Computed values

Compound	Space group	System	Functional	Result	lab value
WHfSe$_{2}$Te$_{2}$	P-6m2	-	r2SCAN+D3(BJ)	density ρ 8.652 g/cm³; mean nearest-neighbour distance 2.708 Å; a 3.541 Å; c lattice constant 13.71 Å; average distance from the Hf site to its 6 nearest neighbors 2.828 Å	-
NaCl-type KBr	-	-	PBEsol	density ρ 2.806 g/cm³; mean nearest-neighbour distance 3.278 Å; a 6.556 Å; average distance from the K site to its 6 nearest neighbors 3.278 Å	density = 2.75 g/cm³ (cubic, specific gravity), a = 6.59 Å (298 K)
InAlO2	R-3m	-	PBEsol	density ρ 6.235 g/cm³; mean nearest-neighbour distance 2.145 Å; a 2.900 Å; c lattice constant 19.07 Å; average distance from the In site to its 12 nearest neighbors 2.833 Å	-
lithium mercury tin antimonide (LiHgSnSb$_{2}$)	P-4m2	-	PBE	density ρ 5.990 g/cm³; mean nearest-neighbour distance 2.952 Å; a 4.980 Å; c lattice constant 6.368 Å; average distance from the Hg site to its 4 nearest neighbors 2.936 Å	-
TiSi2	Fm-3m	-	PBEsol	density ρ 3.409 g/cm³; mean nearest-neighbour distance 2.544 Å; a 5.874 Å; average distance from the Ti site to its 8 nearest neighbors 2.544 Å	TiSi2 (orthorhombic, Fddd): density = 4.15 g/cm³ (theoretical density)
lead tungsten oxide (PbWO$_{5}$)	Pc	-	PBE	density ρ 7.724 g/cm³; mean nearest-neighbour distance 1.930 Å; a 3.794 Å; b 3.907 Å; c lattice constant 13.68 Å; angle β between the conventional lattice vectors a and c 92.42 deg	-
magnesium vanadium oxide (MgV$_{2}$O$_{6}$)	Fm-3m	-	r2SCAN	density ρ 3.720 g/cm³; mean nearest-neighbour distance 1.922 Å; a 7.348 Å; average distance from the Mg site to its 12 nearest neighbors 2.598 Å	-
MgGeP$_{2}$	I-42d	-	PBE	density ρ 2.926 g/cm³; mean nearest-neighbour distance 2.404 Å; a 5.796 Å; c lattice constant 10.73 Å; average distance from the Ge site to its 4 nearest neighbors 2.355 Å	MgGeP2 (sphalerite, F-43m): density = 2.92 g/cm³ (298 K, X-ray)
L21 FeCo$_{2}$In	-	biaxial ε$_{∥}$ = -1.5%, (001) plane	PBEsol	density ρ 9.495 g/cm³; mean nearest-neighbour distance 2.541 Å; shortest center-to-vertex distance in the In coordination polyhedron 2.541 Å; maximum first-shell bond length around indium 2.541 Å; out-of-plane strain ε$_{⊥}$ for the (001) orientation 2.195 %	-
In3GaP4	P-43m	-2% biaxial strain in the (001) plane	PBEsol	density ρ 4.750 g/cm³; mean nearest-neighbour distance 2.427 Å; shortest center-to-vertex distance in the P coordination polyhedron 2.371 Å; maximum first-shell bond length around phosphorus 2.522 Å; out-of-plane strain ε$_{⊥}$ for the (001) orientation 2.091 %	-
zirconium platinum nickel silicide (ZrPtNi$_{2}$Si$_{4}$)	Pm	at a pressure of 16 GPa	PBEsol	density ρ 8.373 g/cm³; mean nearest-neighbour distance 2.308 Å; shortest center-to-vertex distance in the Ni coordination polyhedron 2.077 Å; maximum first-shell bond length around nickel 2.971 Å; volume change -8.612 %	-
KTl$_{2}$AsO$_{4}$	I-42m	-	PBEsol	density ρ 6.334 g/cm³; mean nearest-neighbour distance 2.087 Å; a 6.702 Å; c lattice constant 6.850 Å; average distance from the Tl site to its 4 nearest neighbors 2.660 Å	-